Calculated properties

| Formula | Case | Method | Remark | Result |
|---|---|---|---|---|
| BH3/Co(0001), clean surface | undissociated, 1.19 molecules/nm² | rev-vdW-DF2 | the same calculation in r2SCAN+rVV10 missed its lab check; counts from the monomer, though the vapour can be largely dimers | binding energy to the surface (negative if bound) -2.32 eV |
| GeCl4 adsorbed on clean Ge(100)-(2×2), primitive cell, buckled dimers | undissociated, 0.78 molecules/nm² | ωB97M-V//r2SCAN+rVV10 | the same calculation in r2SCAN+rVV10 missed its lab check; at best metastable, as a reacted form is lower in r2SCAN+rVV10 | binding energy to the surface (negative if bound) -0.58 eV |
| Al(CH3CH(CH2)CH3)2(iPr-amd) adsorbed on Al-terminated θ-CuAl2(001) | iPr-amd: N,N'-diisopropylacetamidinate | RPBE//rev-vdW-DF2 | the same calculation in rev-vdW-DF2 missed its lab check | ΔE_ads (negative for stable adsorption) 0.47 eV; formation energy ΔE_f with respect to solid aluminum and gaseous CH4, NH3 and H2 14.29 eV |
| PhSH adsorbed on diamond(100)-(2×1), with one H on each dimer atom | undissociated, 0.99 molecules/nm² | RPBE-D3//r2SCAN+rVV10 | not checked against measurements | binding energy to the surface (negative if bound) -0.48 eV |
| WF6 on Ru(0001)-(1×1)-H with H in fcc hollow sites | undissociated, 0.99 molecules/nm² | rev-vdW-DF2 | not checked against measurements | binding energy to the surface (negative if bound) -0.27 eV |
| SO2 adsorbed on OH-terminated amorphous SiO2 (4.1 OH nm⁻²) | undissociated, 0.69 molecules/nm² | r2SCAN+rVV10 | this method missed its lab check; one small patch, and a learned potential made the glass; the surface is metastable, as it has a lower form; at best metastable, as a reacted form is lower in r2SCAN+rVV10 | binding energy to the surface (negative if bound) -0.60 eV |
| acetylacetone (enol) adsorbed on bare hexagonal La2O3(0001) | undissociated, 0.83 molecules/nm² | rev-vdW-DF2//r2SCAN+rVV10 | at best metastable, as a reacted form is lower in r2SCAN+rVV10 | binding energy to the surface (negative if bound) -1.15 eV |
| MoOI adsorbed on Si-terminated Mo3Si(110) | - | optB88-vdW//rev-vdW-DF2 | the same calculation in rev-vdW-DF2 missed its lab check | ΔE_ads (negative for stable adsorption) -5.38 eV; formation energy ΔE_f with respect to solid molybdenum and gaseous HI, H2O and H2 -2.23 eV |
| MeSH adsorbed on β-Si3N4(0001) with 6.0 F and 6.0 NH per nm² | undissociated, 0.67 molecules/nm² | rev-vdW-DF2//r2SCAN+rVV10 | not checked against measurements | binding energy to the surface (negative if bound) -0.39 eV |
| HBr adsorbed on Si(100)-(2×1), with one H on each dimer atom | coverage 0.85 per nm², intact | RPA@PBEsol//r2SCAN+rVV10 | not checked against measurements | binding energy to the surface (negative if bound) -0.11 eV |
| BH3 on Cl-precovered Rh(111) (7.0 Cl/nm²) | simulation cell of 1.01 nm² in the surface plane | rev-vdW-DF2 | this method missed its lab check on clean surfaces | ΔE_ads (negative for stable adsorption) -1.47 eV; shift in adsorption energy vs. the clean surface (positive if weaker) 1.22 eV |
| HfCl4/wz-ZnO(10-10) (clean) | undissociated, 0.75 molecules/nm² | r2SCAN+rVV10 | not checked against measurements | binding energy to the surface (negative if bound) -4.05 eV |
| SiF4 adsorbed on Si-terminated TaSi2(10-12) | - | rev-vdW-DF2 | this method missed its lab check | ΔE_ads (negative for stable adsorption) -0.22 eV; formation energy E_f with respect to gaseous HF, SiH4 and H2 -5.38 eV |
| TiI4 adsorbed on bare cubic TaN(100), distorted | coverage 0.65 per nm², intact | vdW-DF2 | the same calculation in r2SCAN+rVV10 missed its lab check; the clean slab has a lower form in this method; distant slab atoms move, so it may depend on the cell's size; the thin slab distorts; the surface is metastable, as it has a lower form | binding energy to the surface (negative if bound) -3.59 eV |
| N2H4/β-Ga2O3(010) adsorption system, bare surface | undissociated, 0.73 molecules/nm² | rev-vdW-DF2//r2SCAN+rVV10 | the surface is metastable, as it has a lower form | binding energy to the surface (negative if bound) -2.94 eV |
| HCl on the GaN(0001) surface with 3/4 ML OH and 1/4 ML H2O on the top Ga atoms | undissociated, 0.95 molecules/nm² | RPA@PBEsol//r2SCAN+rVV10 | not checked against measurements; the slab has an unscreened polarization field; the surface is metastable, as it has a lower form; at best metastable, as a reacted form is lower in r2SCAN+rVV10 | binding energy to the surface (negative if bound) -0.21 eV |
| CH2CHI/Ir(111) | - | RPBE//rev-vdW-DF2 | the same calculation in rev-vdW-DF2 missed its lab check; some starts fell apart, so it may be short-lived | ΔE_ads (negative for stable adsorption) -0.68 eV; formation energy E_f with respect to gaseous CH4, HI and H2 2.36 eV |
| adsorbed H2O on the hydroxylated (-111) surface of monoclinic ZrO2, with 4.5 bridging OH groups per nm² | undissociated, 0.75 molecules/nm² | rev-vdW-DF2//r2SCAN+rVV10 | not checked against measurements; a bond of the surface opens | binding energy to the surface (negative if bound) -1.09 eV |
| WOCl4/NiAl(110), clean surface | undissociated, 1.08 molecules/nm² | rev-vdW-DF2 | the same calculation in r2SCAN+rVV10 missed its lab check; partly dissociated, with a bond stretched by over 18% | binding energy to the surface (negative if bound) -2.28 eV |
| cyclic CH2CH2CH2CH2CHCH adsorbed on the Cu(111) surface | - | optB88-vdW//rev-vdW-DF2 | the same calculation in rev-vdW-DF2 missed its lab check | ΔE_ads (negative for stable adsorption) -0.71 eV; formation energy referenced to gas-phase CH4 and H2 4.50 eV |
| MoO2I2 on Al-precovered Mo(321) (5.4 Al/nm²) | simulation cell of 1.11 nm² in the surface plane | RPBE//rev-vdW-DF2 | the same calculation in rev-vdW-DF2 missed its lab check on clean surfaces; it may split as it lands | ΔE_ads (negative for stable adsorption) -3.58 eV; shift in adsorption energy vs. the clean surface (positive if weaker) 1.23 eV |
| CpH adsorbed on Al-terminated Al3Ti(110) | - | rev-vdW-DF2 | this method missed its lab check | ΔE_ads (negative for stable adsorption) -0.83 eV; formation energy referenced to gas-phase CH4 and H2 5.17 eV |
| TaCl5/MgO(100), clean surface | undissociated, 0.71 molecules/nm² | ωB97M-V//r2SCAN+rVV10 | not checked against measurements; a bond of the surface opens | binding energy to the surface (negative if bound) -2.93 eV |
| GaMe3 adsorbed on AlN(0001), with NH2 on three in four of the top Al atoms and NH3 on the rest | undissociated, 1.00 molecules/nm² | RPBE-D3//r2SCAN+rVV10 | not checked against measurements; the slab has an unscreened polarization field | binding energy to the surface (negative if bound) -0.69 eV |